Relaxed structures from a DFT study of these cases:
- HfCl4 adsorbed on a full inhibitor layer of aniline (bound by aniline → C6H6N* + ½ H2; 3.7 per nm²) on bare Cu(110)
- the reaction [C6H6N]* + HfCl4 → Cl* + [C6H6N]HfCl3* at a full inhibitor layer of aniline (bound by aniline → C6H6N* + ½ H2; 3.7 per nm²) on bare Cu(110)
- the reaction HfCl4 → HfCl3* + Cl* at a full inhibitor layer of aniline (bound by aniline → C6H6N* + ½ H2; 3.7 per nm²) on bare Cu(110)
- HfCl4 adsorbed on a full inhibitor layer of aniline (bound by aniline → C6H6N* + ½ H2; 3.7 per nm²), less one molecule per cell, on bare Cu(110)

They can include metastable forms and reference structures, such as a clean host or a free molecule. Learned potentials proposed many of the starting structures, and made any amorphous part.

A slab (C18Cl4Cu72H18HfN3), relaxed in r2SCAN+rVV10 with the first 24 atoms held:
116
Lattice="10.07 0 0 0 10.6809 0 0 0 25" pbc="T T F"
Cu 1.259 1.78 6
Cu 3.776 1.78 6
Cu 6.294 1.78 6
Cu 8.811 1.78 6
Cu 1.259 5.34 6
Cu 3.776 5.34 6
Cu 6.294 5.34 6
Cu 8.811 5.34 6
Cu 1.259 8.901 6
Cu 3.776 8.901 6
Cu 6.294 8.901 6
Cu 8.811 8.901 6
Cu 0 0 7.259
Cu 2.518 0 7.259
Cu 5.035 0 7.259
Cu 7.552 0 7.259
Cu 0 3.56 7.259
Cu 2.518 3.56 7.259
Cu 5.035 3.56 7.259
Cu 7.552 3.56 7.259
Cu 0 7.121 7.259
Cu 2.518 7.121 7.259
Cu 5.035 7.121 7.259
Cu 7.552 7.121 7.259
Cu 1.255 1.793 8.485
Cu 3.784 1.788 8.472
Cu 6.297 1.787 8.5
Cu 8.801 1.789 8.485
Cu 1.254 5.337 8.473
Cu 3.782 5.339 8.484
Cu 6.299 5.339 8.49
Cu 8.807 5.343 8.495
Cu 1.257 8.887 8.485
Cu 3.78 8.89 8.47
Cu 6.297 8.898 8.49
Cu 8.807 8.89 8.472
Cu 2.515 10.679 9.72
Cu 10.067 10.675 9.716
Cu 5.038 0.009 9.756
Cu 7.554 0.006 9.774
Cu 2.52 3.569 9.767
Cu 5.049 3.566 9.775
Cu 7.546 3.57 9.794
Cu 10.059 3.579 9.774
Cu 2.523 7.102 9.757
Cu 5.043 7.109 9.783
Cu 7.546 7.11 9.791
Cu 10.061 7.116 9.783
Cu 3.77 8.91 10.938
Cu 1.262 1.791 10.991
Cu 3.762 1.798 10.968
Cu 8.852 1.802 10.997
Cu 3.779 5.307 11.005
Cu 1.256 5.37 10.97
Cu 8.8 5.351 11.041
Cu 1.275 8.856 11.012
Cu 6.286 8.908 11.008
Cu 8.806 8.902 10.967
Cu 6.298 1.771 11.06
Cu 6.279 5.355 11.065
Cu 2.515 0.011 12.11
Cu 0.051 10.657 12.094
Cu 5.016 0.005 12.188
Cu 7.599 0.06 12.219
Cu 5.03 3.529 12.218
Cu 7.577 3.538 12.225
Cu 0.033 3.583 12.248
Cu 2.505 7.05 12.23
Cu 2.519 3.537 12.251
Cu 4.973 7.133 12.261
Cu 10.053 7.124 12.266
Cu 7.504 7.168 12.255
N 1.278 3.976 13.732
N 3.702 7.569 13.719
H 3.494 8.562 13.713
H 1.394 4.976 13.879
H 1.13 1.358 14.121
N 7.997 0.053 14.241
H 8.824 0.633 14.421
Hf 6.364 1.473 14.432
Cl 4.479 3.073 14.379
C 9.167 6.673 14.389
C 7.792 7.018 14.399
C 7.397 8.361 14.385
C 8.366 9.392 14.381
Cl 4.531 10.501 14.423
Cl 7.947 3.36 14.484
H 9.452 5.634 14.497
C 0.055 7.696 14.467
H 6.346 8.613 14.459
C 9.721 9.038 14.464
H 0.404 9.82 14.534
H 5.03 5.496 14.622
H 7.054 6.243 14.572
H 1.096 7.452 14.648
C 1.256 3.326 14.966
C 1.147 1.93 15.051
C 3.768 7.153 15.057
C 4.515 6.029 15.41
H 2.565 8.768 15.833
H 1.473 5.136 16.114
C 3.121 7.868 16.079
C 1.346 4.057 16.159
H 1.036 0.217 16.34
C 1.11 1.298 16.285
C 4.593 5.604 16.727
Cl 6.419 1.35 16.778
H 5.167 4.715 16.966
C 1.304 3.417 17.387
C 3.212 7.448 17.399
C 1.179 2.035 17.464
C 3.939 6.31 17.732
H 2.713 8.02 18.173
H 1.378 4.007 18.293
H 1.146 1.536 18.424
H 4.003 5.983 18.762

A slab (C18Cl4Cu72H18HfN3), relaxed in r2SCAN+rVV10 with the first 24 atoms held:
116
Lattice="10.07 0 0 0 10.6809 0 0 0 25" pbc="T T F"
Cu 1.259 1.78 6
Cu 3.776 1.78 6
Cu 6.294 1.78 6
Cu 8.811 1.78 6
Cu 1.259 5.34 6
Cu 3.776 5.34 6
Cu 6.294 5.34 6
Cu 8.811 5.34 6
Cu 1.259 8.901 6
Cu 3.776 8.901 6
Cu 6.294 8.901 6
Cu 8.811 8.901 6
Cu 0 0 7.259
Cu 2.518 0 7.259
Cu 5.035 0 7.259
Cu 7.552 0 7.259
Cu 0 3.56 7.259
Cu 2.518 3.56 7.259
Cu 5.035 3.56 7.259
Cu 7.552 3.56 7.259
Cu 0 7.121 7.259
Cu 2.518 7.121 7.259
Cu 5.035 7.121 7.259
Cu 7.552 7.121 7.259
Cu 1.255 1.793 8.485
Cu 3.783 1.789 8.472
Cu 6.296 1.787 8.5
Cu 8.801 1.789 8.486
Cu 1.254 5.338 8.473
Cu 3.781 5.339 8.483
Cu 6.299 5.34 8.489
Cu 8.807 5.343 8.495
Cu 1.256 8.887 8.485
Cu 3.779 8.89 8.47
Cu 6.296 8.898 8.49
Cu 8.807 8.89 8.472
Cu 2.515 10.679 9.721
Cu 10.066 10.675 9.717
Cu 5.036 0.008 9.756
Cu 7.553 0.006 9.774
Cu 2.518 3.569 9.769
Cu 5.049 3.566 9.773
Cu 7.545 3.569 9.795
Cu 10.058 3.579 9.775
Cu 2.521 7.102 9.757
Cu 5.042 7.109 9.782
Cu 7.545 7.111 9.79
Cu 10.061 7.116 9.783
Cu 3.769 8.909 10.939
Cu 1.261 1.791 10.993
Cu 3.759 1.8 10.967
Cu 8.851 1.801 10.998
Cu 3.776 5.308 11.004
Cu 1.254 5.371 10.971
Cu 8.799 5.351 11.041
Cu 1.275 8.857 11.012
Cu 6.284 8.906 11.008
Cu 8.805 8.902 10.966
Cu 6.297 1.771 11.061
Cu 6.278 5.356 11.062
Cu 2.514 0.011 12.113
Cu 0.049 10.655 12.096
Cu 5.016 0.006 12.185
Cu 7.596 0.06 12.22
Cu 5.028 3.533 12.212
Cu 7.574 3.539 12.226
Cu 0.029 3.582 12.247
Cu 2.505 7.051 12.231
Cu 2.515 3.538 12.255
Cu 4.973 7.13 12.26
Cu 10.051 7.128 12.268
Cu 7.505 7.168 12.254
N 1.261 3.979 13.733
N 3.706 7.56 13.721
H 3.497 8.554 13.718
H 1.382 4.978 13.877
H 1.083 1.365 14.12
N 7.992 0.062 14.245
H 8.816 0.645 14.423
Hf 6.35 1.475 14.419
Cl 4.464 3.078 14.366
C 9.175 6.687 14.391
C 7.799 7.028 14.4
C 7.4 8.368 14.389
C 8.366 9.403 14.385
Cl 4.509 10.505 14.412
Cl 7.931 3.364 14.489
H 9.463 5.649 14.497
C 0.06 7.712 14.471
H 6.348 8.618 14.459
C 9.722 9.053 14.471
H 0.402 9.836 14.542
H 5.057 5.497 14.608
H 7.063 6.25 14.569
H 1.102 7.47 14.648
C 1.273 3.327 14.966
C 1.152 1.932 15.051
C 3.788 7.144 15.058
C 4.55 6.029 15.404
H 2.581 8.75 15.847
H 1.558 5.131 16.109
C 3.149 7.856 16.086
C 1.424 4.053 16.156
H 1.094 0.214 16.336
C 1.174 1.295 16.282
C 4.652 5.608 16.72
Cl 6.379 1.353 16.767
H 5.239 4.726 16.954
C 1.441 3.407 17.382
C 3.265 7.443 17.406
C 1.314 2.025 17.458
C 4.009 6.313 17.732
H 2.773 8.013 18.186
H 1.566 3.994 18.285
H 1.331 1.522 18.416
H 4.094 5.992 18.763

A slab (C18Cu72H18N3), relaxed in r2SCAN+rVV10 with the first 24 atoms held:
111
Lattice="10.07 0 0 0 10.6809 0 0 0 25" pbc="T T F"
Cu 1.259 1.78 6
Cu 3.776 1.78 6
Cu 6.294 1.78 6
Cu 8.811 1.78 6
Cu 1.259 5.34 6
Cu 3.776 5.34 6
Cu 6.294 5.34 6
Cu 8.811 5.34 6
Cu 1.259 8.901 6
Cu 3.776 8.901 6
Cu 6.294 8.901 6
Cu 8.811 8.901 6
Cu 0 0 7.259
Cu 2.518 0 7.259
Cu 5.035 0 7.259
Cu 7.552 0 7.259
Cu 0 3.56 7.259
Cu 2.518 3.56 7.259
Cu 5.035 3.56 7.259
Cu 7.552 3.56 7.259
Cu 0 7.121 7.259
Cu 2.518 7.121 7.259
Cu 5.035 7.121 7.259
Cu 7.552 7.121 7.259
Cu 1.257 1.785 8.48
Cu 3.773 1.781 8.488
Cu 6.299 1.778 8.493
Cu 8.813 1.776 8.494
Cu 1.255 5.344 8.489
Cu 3.776 5.346 8.477
Cu 6.295 5.349 8.488
Cu 8.813 5.348 8.495
Cu 1.257 8.895 8.492
Cu 3.773 8.896 8.492
Cu 6.301 8.896 8.493
Cu 8.81 8.899 8.484
Cu 5.034 0.004 9.728
Cu 5.042 3.558 9.734
Cu 7.553 3.571 9.739
Cu 2.519 0.002 9.762
Cu 7.548 0 9.79
Cu 2.511 3.56 9.772
Cu 10.065 3.571 9.78
Cu 0.004 7.118 9.796
Cu 2.521 7.122 9.78
Cu 5.038 7.13 9.779
Cu 7.551 7.111 9.791
Cu 0.001 10.666 9.766
Cu 1.243 1.752 10.966
Cu 3.764 1.8 11.013
Cu 6.292 1.777 11.032
Cu 8.81 1.789 11.002
Cu 3.776 5.305 10.963
Cu 6.296 5.349 11.019
Cu 1.255 5.357 11.015
Cu 1.283 8.895 11.037
Cu 3.767 8.933 11.021
Cu 6.29 8.913 11.025
Cu 8.805 8.875 10.965
Cu 8.826 5.336 11.061
Cu 5.032 0.023 12.137
Cu 7.555 3.543 12.149
Cu 2.495 0.03 12.222
Cu 2.509 3.593 12.246
Cu 5.033 3.555 12.159
Cu 2.569 7.067 12.245
Cu 5.012 7.126 12.222
Cu 10.052 10.676 12.22
Cu 7.524 0.073 12.304
Cu 0.002 3.497 12.258
Cu 0.055 7.128 12.265
Cu 7.511 7.121 12.25
H 5.306 4.796 13.743
N 8.795 10.229 13.716
H 3.156 1.441 13.778
N 1.313 3.351 13.787
N 3.875 7.04 13.825
C 8.79 8.879 14.098
C 7.566 8.183 14.223
H 6.647 8.758 14.19
H 3.649 7.919 14.282
C 9.985 8.142 14.272
H 0.856 8.681 14.265
C 2.31 1.218 14.433
H 1.088 4.165 14.352
H 9.086 0.163 14.474
C 7.535 6.805 14.518
C 1.321 2.211 14.592
C 4.565 4.81 14.553
C 9.95 6.762 14.555
C 3.821 5.991 14.743
C 8.728 6.094 14.674
H 6.584 6.322 14.708
H 0.811 6.243 14.752
H 8.701 5.031 14.885
H 3.173 10.081 15.161
C 2.355 0.106 15.273
H 5.079 2.856 15.251
C 4.48 3.743 15.437
C 0.375 2.022 15.613
H 9.671 2.77 15.755
C 3.035 6.064 15.907
H 2.488 6.98 16.113
C 1.403 10.61 16.268
C 0.417 0.902 16.433
C 3.65 3.813 16.548
C 2.945 4.991 16.783
H 1.436 9.744 16.919
H 9.744 0.79 17.215
H 3.563 2.974 17.227
H 2.316 5.077 17.663
